First-principles data

gas-phase reaction CoCp(vtms)(CO) → CoCp(CO) + SiMe3(vinyl), vtms: vinyltrimethylsilane by a collision-limit estimate on CCSD(T)//PBE0-D3(BJ) (remark: not checked against measurements; a large T1 diagnostic) -> upper bound on log10(k∞/s⁻¹) at 200 °C 3.4, upper bound on log10(k∞/s⁻¹) at 300 °C 6.5, upper bound on log10(k∞/s⁻¹) at 400 °C 8.6
monoclinic (P21/c) HfO2 with Gd on 6.25% of the cation sites, Sc on 6.25% of the cation sites and compensating vacancies on 3.12% of the O sites, stress-free, one quasi-random Hf28Gd2Sc2O62 cell by r²SCAN+rVV10 (remark: not checked against measurements) -> total energy relative to the ferroelectric orthorhombic phase (Pca21) -31.0 meV per formula unit
the gas-phase ion-pair formation e⁻ + SiMe3(NHSiMe3) → SiMe2(NHSiMe3)⁺ + CH3⁻ + e⁻ by CCSD(T)//ωB97X-D3(BJ) (remark: not checked against measurements) -> E_th (thermochemical, 0 K) 9.33 eV
β-Si3N4(0001) functionalized with NH2 at 6.0/nm² and NH at 6.0/nm², band of the N-H stretch of weakly hydrogen-bonded NH bonded to two Si (one mode per cell) at the reacting site before the step N-MoF5* + N2H4 → N-MoF4(NHNH2)* + HF (earlier: MoF6 binds at N-H and loses F as HF; one surface proton had also moved), 1.5 nm² surface cell by r²SCAN+rVV10 (remark: such values missed their lab check in r2SCAN+rVV10) -> harmonic frequency 3358 cm⁻¹, harmonic wavenumber ν̃ of the deuterated analogue (D instead of H) 2454 cm⁻¹
Rh(OAc)2 + rearranged OAc⁺ + 2e⁻ channel in the electron ionization of gas-phase Rh(OAc)3 by B2GP-PLYP-D3(BJ)//ωB97X-D3(BJ) (remark: not checked against measurements) -> E_th (thermochemical, 0 K) 10.65 eV
amorphous InGaZnO4 (cooled at 3 K/ps), Ga atom (with a share of the trapped electrons; neighbours O at 1.83, 1.83 and 1.91 Å; nearest metal Zn at 2.57 Å; 1.46 Å from the defect) at an O vacancy (charge 0; the missing O was bonded to 2 In, 1 Ga and 1 Zn; nearest metals Ga at 1.5 Å, Zn at 1.8 Å, In at 2.0 Å, In at 2.5 Å and Zn at 3.3 Å) by r²SCAN (remark: a learned potential made the glass) -> Δn_s in the atomic sphere relative to the same atom without the defect 0.06
4H-silicon carbide, interstitial hydrogen atom (H_i), 4H polytype, charge +1, atom: C with 1 H at 1.11 Å and 4 Si at 1.94 to 2.01 Å, 1.1 Å from the defect by r²SCAN ΔSCF (remark: such values missed their lab check) -> initial-state contribution to the C 1s core-level shift relative to the same site in the perfect crystal 1.63 eV, final-state contribution to the C 1s core-level shift relative to the same site in the perfect crystal 0.00 eV
fcc copper, diffusion of the Mo_Cu-v_Cu complex, path: the lowest for long-range travel by RPBE (remark: a rival form or path lies close; the same calculation in PBEsol missed its lab check) -> migration volume ΔV_m = ∂E_m/∂P 0.0 Å3, lowest slope of migration energy vs. tensile biaxial strain in the (111) plane among hop orientations -32 meV/%, strain derivative of the migration barrier for biaxial strain in the (111) plane (tensile positive), maximum over orientations 32 meV/%, lowest (signed) strain coefficient of the migration energy among orientations, under uniaxial tension along [100] -64 meV/%, (∂E_m/∂ε)_max over orientations, uniaxial stress along [100], tension positive 32 meV/%
the reaction BHOC(CH3)(CHC(CH3)(O))* → BOC(CH3)(CHC(CH3)(O))* + H* on Ru(10-15) by r²SCAN+rVV10//rev-vdW-DF2 (remark: the same calculation in rev-vdW-DF2 missed its lab check) -> forward barrier E_a,fwd, referenced to the adsorbed reactant 0.01 eV
H diffusion away from the bulk at the Si-terminated CoSi2(111) surface, the most weakly bound atom of an adsorbed layer of 10.1 H atoms/nm² (5 per cell), with the others left on the surface, from its most stable site up to 2.58 Å deep to that on the surface, no tunneling by RPBE + harmonic transition-state theory on rescaled rev-vdW-DF2 geometries and vibrations (remark: not checked against measurements; the thin clean slab is slightly more stable with its upper planes slid; rough, as the saddle is mainly a motion of other atoms; the saddle leads to a state with another adatom moved) -> log10 k (k in s⁻¹) at 200 °C 8.1, log10 k (k in s⁻¹) at 300 °C 9.0, log10 k (k in s⁻¹) at 400 °C 9.6
HCHO/t-MoSi2(112) (Si-terminated) by rev-vdW-DF2 -> adsorption zero-point energy difference, adsorbed minus free state 0.11 eV, total net Bader charge summed over the adsorbate atoms -1.39 e, work function shift on adsorption at 1 adsorbate per 1.24 nm² -0.13 eV, largest harmonic frequency of the adsorbed species 2995 cm⁻¹
a-InZnO (In:Zn = 1:2), In atom (bonded to 7 O; to 6 O without the defect; 2.81 Å from the defect) at interstitial H (charge -1; as a hydroxyl; nearest metals Zn at 2.4 Å, Zn at 2.5 Å, In at 2.6 Å, In at 2.6 Å and In at 2.8 Å) by r²SCAN (remark: not checked against measurements; a learned potential made the glass; it may ionize in a larger cell; metals trap two of the electrons, and in HSE06 such forms are almost never as stable as charge +1; includes a lasting rearrangement of the glass; without the cell's charged background, about 0.2 eV higher per unit of positive charge; with the core hole its sign may differ) -> initial-state indium 1s core-electron binding energy minus its mean value in the film without defects 0.03 eV, In 1s binding energy shift without final-state effects, relative to the same atom in the absence of the defect 0.03 eV